First-principles data

We ran r²SCAN+rVV10 on Al4Mn2Sc [I4/mmm] (on the lattice of ScMn2Ga4) and found that its near-Fermi-level density of states (DOS, window half-width ≈ 0.2 eV) is 0.454 states/eV per atom, its spin polarization around the Fermi energy is -28.09 % and its highest spin moment of any atom is 2.928 μ_B. We ran r²SCAN+SOC on IrRhSr2Zn4 [Amm2] (+3.38% shear strain between [001] and [100]) and found that its near-Fermi-level density of states (DOS, window half-width ≈ 0.2 eV) is 0.496 states/eV per atom. When Mo6Nb [R-3m] (-1.2% biaxial strain in the (0001) plane) is calculated with HLE17, the near-Fermi-level density of states (DOS, window half-width ≈ 0.2 eV) is 0.627 states/eV per atom. When Al2GeMn [Cmcm] (+3% biaxial strain in the (010) plane, other dimensions held) is calculated with PBEsol, the near-Fermi-level density of states (DOS, window half-width ≈ 0.2 eV) is 0.506 states/eV per atom, the spin polarization around the Fermi energy is -46.32 %, the highest spin moment of any atom is 0.450 μ_B and the direction-averaged in-plane stress σ_ip (positive for tension) is 7.692 GPa. We ran r2SCAN on Ni5Pt4 [I4/mmm] and found that its near-Fermi-level density of states (DOS, window half-width ≈ 0.2 eV) is 1.176 states/eV per atom, its spin polarization around the Fermi energy is -70.99 % and its highest spin moment of any atom is 0.923 μ_B. We ran OFR2 on IrRhSi2 [P21/m] (-1% biaxial strain in the (010) plane) (remark: doubtful: the average over energy may be far from the value at the Fermi level itself, and can even change the other way) and found that its near-Fermi-level density of states (DOS, window half-width ≈ 0.2 eV) is 0.390 states/eV per atom. When PSr [P63/mmc] (started as wurtzite) is calculated with MS-PBEl, the near-Fermi-level density of states (DOS, window half-width ≈ 0.2 eV) is 1.665 states/eV per atom and the Fermi-surface average of v_F is 1.835 10⁵ m/s. When N3W2Zr2 [C2/m] (+1.6% uniaxial strain along [100]) is calculated with r²SCAN+SOC, the near-Fermi-level density of states (DOS, window half-width ≈ 0.2 eV) is 0.244 states/eV per atom. We ran r2SCAN on Zr2TiSi2 [P4/mbm] and found that its near-Fermi-level density of states (DOS, window half-width ≈ 0.2 eV) is 0.927 states/eV per atom. When OPb2Zr6 [P-3m1] is calculated with PBEsol, the near-Fermi-level density of states (DOS, window half-width ≈ 0.2 eV) is 0.838 states/eV per atom. We ran LDA on ScNiBi2 [P4/nmm] (at 1 GPa) and found that its near-Fermi-level density of states (DOS, window half-width ≈ 0.2 eV) is 0.634 states/eV per atom. We ran r2SCAN on NbAu2 [P6/mmm] and found that its near-Fermi-level density of states (DOS, window half-width ≈ 0.2 eV) is 0.304 states/eV per atom, its Fermi-surface average of v_F is 6.242 10⁵ m/s, its Hill shear modulus is 69.96 GPa, its Hill-averaged Young's modulus is 187.5 GPa, its C11 is 318.2 GPa and its C12 is 167.1 GPa. When Al5Ni3Pt2 [P2/m] (+2.4% uniaxial strain along [001]) is calculated with mBEEF, the near-Fermi-level density of states (DOS, window half-width ≈ 0.2 eV) is 0.343 states/eV per atom. When AlBi2MnO6 [P4/mmm] is calculated with r2SCAN, the near-Fermi-level density of states (DOS, window half-width ≈ 0.2 eV) is 0.187 states/eV per atom, the spin polarization around the Fermi energy is 83.05 % and the highest spin moment of any atom is 3.618 μ_B. We ran r2SCAN on Ta5V2 [R-3m] and found that its near-Fermi-level density of states (DOS, window half-width ≈ 0.2 eV) is 1.440 states/eV per atom. We ran PBEsol on AgAlBa2 [R3m] and found that its near-Fermi-level density of states (DOS, window half-width ≈ 0.2 eV) is 0.791 states/eV per atom and its Fermi-surface average of v_F is 2.671 10⁵ m/s.